Within r2SCAN, C on the Si site next to B at the Si position (C_Si–B_Si) in 3C-SiC (3C host, defect with charge +1 and Cs point-group symmetry) (remark: the structure may be metastable in r2SCAN) is found to have a carbon–carbon bond distance (shortest in the defect centre) of 1.500 Å, a mean separation of the defect's boron atom from 3 neighbouring carbon atoms of 1.637 Å and a net μ_spin of 0 μB.